Computed values

When the (110) surface of MgCd2Te3 (Cmc21) (4.5 Å film) is calculated with PBEsol, the calculated band gap Eg is 2.51 eV. We ran r2SCAN+D4 on a N(O) center (site 2 of 3) in Cu2O5Sr3 (Immm, No. 71) (1 out of 25) and found that its density of electronic states g(E) within roughly 0.4 eV on either side of the Fermi level is 0.223 states/eV per atom. We ran r2SCAN+SOC on a neutral Vac(C) center (site 3 of 6) in C2TaZr (P3m1, No. 156) (36-atom supercell, referenced to the pure elements) and found that its formation energy is 0.77 eV. When Ag4HfSc (P4/mmm, No. 123) is calculated with LDA (remark: doubtful: it includes the strain energy of another functional's geometry), the formation enthalpy is -0.21 eV atom⁻¹. We ran r²SCAN on a neutral Sn(Sb) center in Pd2SbSn4 (R-3m, No. 166) (cell size N_atoms = 28) and found that its density of electronic states g(E) within roughly 0.4 eV on either side of the Fermi level is 0.429 states/eV per atom. We ran PBEsol on a neutral Vac(N) center (next to 1 Al and 5 Sc) in AlN6Sc4Y (Pm, No. 6) (cell size N_atoms = 24) and found that its calculated largest energy gap near the Fermi level is 0.499 eV and its calculated occupied-unoccupied gap is 0.000 eV. We ran HSE06 on a neutral Au vacancy in CaAuAs (P31m) (27-atom cell) and found that its calculated occupied-unoccupied gap is 0.000 eV. We ran rVV10 on a sheet of BiCO3 (R-3m, No. 166) (1 layer thick) and found that its ionization energy is 5.58 eV. We ran r2SCAN0 on a neutral Cu(i) center in ordered Hf0.5Zr0.5SnS4 (P2/m, No. 10) (cell size N_atoms = 24) (remark: doubtful) and found that its net spin magnetic moment per cell is 0.000 μ_B and its highest spin moment of any atom is 0.000 μ_B. When ordered Al0.125In0.125Ga0.75As0.25Sb0.75 (Cm, No. 8) is calculated with PET-MAD-S 1.6 (machine-learned potential), the GH is 29.37 GPa, the Young's modulus E in the Hill approximation is 73.92 GPa, the highest zone-center phonon frequency of the computed cell is 320.4 cm^-1, the ΔE_mix vs. P3m1 InGa3AsSb3 and P3m1 AlGa3AsSb3 is 0.481 meV/atom, the Poisson's ratio (Voigt–Reuss–Hill average) is 0.259 and the calculated Vickers hardness (empirical relation) is 4.435 GPa. We ran r²SCAN on InPd2Pt6 (Imm2, No. 44) and found that its density of electronic states g(E) within roughly 0.4 eV on either side of the Fermi level is 0.936 states/eV per atom, its GH is 64.69 GPa, its Young's modulus E in the Hill approximation is 177.4 GPa, its ΔE_mix vs. I4/mmm Pt8In and I4/mmm Pd8In is -23.71 meV/atom, its Poisson's ratio (Voigt–Reuss–Hill average) is 0.371 and its aggregate compressional wave velocity VP is 4.217 km/s. When a neutral Vac(S) center (site 4 of 4) in MoS4Ta (R3m, No. 160) (24-atom supercell, referenced to the pure elements) is calculated with r2SCAN+D3(BJ), the formation energy is 3.63 eV.